Q: What does DFT (r2SCAN) give for KTlUO$_4$ (space group I4mm, no. 107)?
A: The nearest neighbours (U–O) is 1.92 Å, the nearest neighbours (K–O) is 2.75 Å and the nearest neighbours (Tl–O) is 2.80 Å.

Q: What does r²SCAN+rVV10 give for CsRbSnSe3 (space group C2/m)?
A: The nearest neighbours (Sn–Se) is 2.47 Å, the nearest neighbours (Rb–Se) is 3.34 Å and the nearest neighbours (Cs–Se) is 3.62 Å.

Task: estimate the DFT (r2SCAN) result for Y$_5$IrAu$_4$ (space group P4/mmm, no. 123).
Answer: nearest neighbours (Y–Ir) 2.99 Å and nearest neighbours (Y–Au) 3.08 Å

Task: estimate the DFT (r2SCAN) result for KPt$_4$B$_4$ (space group I4/m, no. 87).
Answer: nearest neighbours (Pt–B) 2.09 Å and nearest neighbours (K–B) 3.28 Å

Q: What does r²SCAN+rVV10 give for C$_{13}$H$_{10}$ClNO (space group P$\bar{1}$, no. 2)?
A: The nearest neighbours (H–N) is 1.02 Å, the nearest neighbours (C–H) is 1.08 Å, the nearest neighbours (C–O) is 1.23 Å, the nearest neighbours (C–C) is 1.39 Å and the nearest neighbours (C–Cl) is 1.74 Å.

Task: estimate the DFT (r2SCAN) result for BaAg$_2$Ga (space group R$\bar{3}$m, no. 166).
Answer: nearest neighbours (Ag–Ga) 2.71 Å and nearest neighbours (Ba–Ag) 3.38 Å

Q: What does DFT (r2SCAN) give for Ba$_3$IrZn$_2$ (space group Pnma, no. 62)?
A: The nearest neighbours (Ir–Zn) is 2.55 Å, the nearest neighbours (Ba–Zn) is 3.20 Å and the nearest neighbours (Ba–Ir) is 3.21 Å.

Q: What does DFT (r2SCAN) give for La$_8$Ag$_2$Au (space group C2/m, no. 12)?
A: The nearest neighbours (La–Ag) is 3.01 Å and the nearest neighbours (La–Au) is 3.20 Å.

Q: What does r²SCAN+U+rVV10 give for RbCuInBr$_6$ (space group P1, no. 1)?
A: The nearest neighbours (Cu–Br) is 2.44 Å, the nearest neighbours (In–Br) is 2.56 Å and the nearest neighbours (Rb–Br) is 3.34 Å.

Q: What does DFT (r2SCAN) give for Ag$_2$Au$_9$Ga$_4$ (space group P$\bar{3}$m1, no. 164)?
A: The nearest neighbours (Au–Ga) is 2.59 Å, the nearest neighbours (Au–Au) is 2.82 Å and the nearest neighbours (Ag–Au) is 2.88 Å.

Q: What does DFT (r2SCAN) give for Ba$_2$MgZn$_4$Si$_3$ (space group P$\bar{4}$m2, no. 115)?
A: The nearest neighbours (Zn–Si) is 2.56 Å, the nearest neighbours (Mg–Zn) is 2.70 Å and the nearest neighbours (Ba–Si) is 3.35 Å.

Q: What does DFT (r2SCAN) give for Bi3TcO7 (space group P21)?
A: The nearest neighbours (Tc–O) is 1.93 Å and the nearest neighbours (Bi–O) is 2.17 Å.

Task: estimate the DFT (r2SCAN) result for LaCeCd$_2$As$_2$O$_2$ (space group P4mm, no. 99).
Answer: nearest neighbours (Ce–O) 2.38 Å, nearest neighbours (La–O) 2.42 Å and nearest neighbours (Cd–As) 2.75 Å

Task: estimate the r²SCAN+U result for SrPu$_4$O$_{12}$ (space group C2/m, no. 12).
Answer: nearest neighbours (Pu–O) 1.83 Å and nearest neighbours (Sr–O) 2.56 Å

Task: estimate the r²SCAN+rVV10 result for Au2GaAlSe4 (space group I-4).
Answer: nearest neighbours (Al–Se) 2.40 Å, nearest neighbours (Ga–Se) 2.42 Å and nearest neighbours (Au–Se) 2.60 Å

Task: estimate the DFT (r2SCAN) result for LiB$_6$C (space group Amm2, no. 38).
Answer: nearest neighbours (C–C) 1.37 Å, nearest neighbours (B–C) 1.58 Å, nearest neighbours (B–B) 1.72 Å and nearest neighbours (Li–C) 2.22 Å

Task: estimate the DFT (r2SCAN) result for Na$_6$WN$_4$ (space group P6$_3$mc, no. 186).
Answer: nearest neighbours (W–N) 1.87 Å and nearest neighbours (Na–N) 2.44 Å

Q: What does DFT (r2SCAN) give for Eu$_3$O$_4$Br (space group Cmcm, no. 63)?
A: The nearest neighbours (Eu–O) is 2.23 Å and the nearest neighbours (Eu–Br) is 3.20 Å.

Q: What does DFT (r2SCAN) give for MgZrPt (space group Pnma, no. 62)?
A: The nearest neighbours (Zr–Pt) is 2.66 Å and the nearest neighbours (Mg–Pt) is 2.69 Å.

Q: What does DFT (r2SCAN) give for Sr$_2$Ag$_{12}$Zn$_5$ (space group R$\bar{3}$m, no. 166)?
A: The nearest neighbours (Zn–Zn) is 2.64 Å, the nearest neighbours (Ag–Zn) is 2.68 Å and the nearest neighbours (Sr–Ag) is 3.35 Å.

Task: estimate the DFT (r2SCAN) result for Sr3Pd2Al4 (space group C2/m).
Answer: nearest neighbours (Pd–Al) 2.50 Å, nearest neighbours (Sr–Pd) 3.24 Å and nearest neighbours (Sr–Al) 3.34 Å

Task: estimate the DFT (r2SCAN) result for SrY2In3 (space group P4/mmm).
Answer: nearest neighbours (Y–In) 3.24 Å and nearest neighbours (Sr–In) 3.50 Å

Q: What does r²SCAN+rVV10 give for C$_4$H$_{16}$Cl$_2$N$_2$O$_{10}$ (space group P2$_1$/c, no. 14)?
A: The nearest neighbours (H–O) is 0.97 Å, the nearest neighbours (H–N) is 1.03 Å, the nearest neighbours (C–H) is 1.09 Å and the nearest neighbours (O–Cl) is 1.44 Å.

Q: What does DFT (r2SCAN) give for NaNi$_4$S$_2$ (space group Cmmm, no. 65)?
A: The nearest neighbours (Ni–S) is 2.20 Å and the nearest neighbours (Na–S) is 3.06 Å.